Computed values

## monoclinic (P21/c) ZrO2 with Tb on 12.5% of the cation sites and compensating vacancies on 3.12% of the O sites, stress-free, one quasi-random Zr28Tb4O62 cell
r2SCAN+rVV10 results
remark: not checked against measurements; a more distorted form of the stress-free polar phase is lower
total energy difference with respect to the polar Pca2_1 polymorph: -26.4 meV per formula unit

## α-cristobalite SiO2(101) with 2.4 OSiMe3 and 2.4 OH per nm², band of the Si-C stretch of CH3 bonded to Si (one mode per cell) at the reacting site after the step O-H* + HfCl4 → O-HfCl3* + HCl, 1.6 nm² cell
r2SCAN+rVV10 results
remark: one of several forms of this termination; the product may have lower forms; less sure, as it couples to atoms that were held
assigned motion's contribution to the vibrational band: 78 %

## bare (0001)-oriented cobalt surface, ordered monolayer of the carboxylic acid C7H5F9O2 (R-COOH → RCOO* + ½ H2, R = 1H,1H,2H,2H-perfluorohexyl), 3.81 molecules per nm², 2 per cell
rev-vdW-DF2 results
remark: this kind of calculation missed its lab check
adlayer thickness from the outermost atom of the uncoated surface to that of the adsorbates, disregarding hydrogen: 10.5 Å

## sinoite (disilicon dinitride oxide), manganese replacing silicon (MnSi), net spin 3 μB at charge 0 and 4 μB at charge -1
DD-r2SCAN results
mass-weighted lattice relaxation ΔQ between the 0 and -1 charge states: 1.50 amu^½ Å
max. atomic displacement, 0/-1: 0.14 Å

## α-Al2O3 (R-3c), vacancy of O next to a vacancy of O, net spin 0 μB at charge 0 and 1 μB at charge -1
DD-r2SCAN results
remark: such values missed their lab check
spectral width of the emission at T = 0 K (e⁻ capture, initial q = 0): 0.59 eV
emission linewidth at 0 K for hole capture by the -1 charge state: 0.65 eV

## (100) LiF, ligand transfer F* + Hhfac → hfac* + HF, which hands hfac to a top Li atom (originally bonded to 5 F), 1.18 nm² cell
ωB97M-V//r2SCAN+rVV10 results
remark: r2SCAN+rVV10 missed its lab check on barriers; a higher saddle may lie on the way; a lower path may exist; no saddle was found; the barrier may be largely the molecule's release from another site; the product has a lower form
effective barrier including desorption, defined as the largest rise from any state to a later state: 1.86 eV

## near-interfacial V_O defect containing 2 added H atoms, a-ZrO2 on a-Al2O3, 0.1 Å into the amorphous Al2O3 from interface 1
r2SCAN meta-GGA results
remark: one site in one model; includes a wider rearrangement of the stack; a lower structure may be missing; the passivant doesn't stay bonded at the defect; not checked against measurements
defect passivation energy, H2 molecule reference, mid-gap Fermi level of amorphous ZrO2 (negative = energy released): -0.67 eV

## 4H-SiC (P63mc), B on C's site next to Be on Si's site, 4H polytype, charge -2, spin 1/2, on the hexagonal site of Si and the quasi-cubic site of C, about Cs symmetry, nucleus: C with 4 Si at 1.88 to 1.91 Å, 3.08 Å from the atom with the most spin
r2SCAN on HSE06 geometries results
local spin population from Voronoi analysis: 0.029 electrons